Simulation summary

1. germanium dangling bond back-bonded to three germanium atoms near the interface of GeO₂ with Ge(001), 0.9 Å into the Ge from interface 1, total charge 0, reaction: Ge• + HF → Ge-F + H: LC-ωPBE (remark: one path at one site in one model; not checked against measurements) reaction energy (final less initial state) 1.55 eV
2. gas-phase dissociative ionization e⁻ + SnHMe → SnMe⁺ + H + 2 e⁻: PBE0-D3(BJ)//ωB97X-D3(BJ) (remark: not checked against measurements) thermochemical threshold energy at 0 K 9.27 eV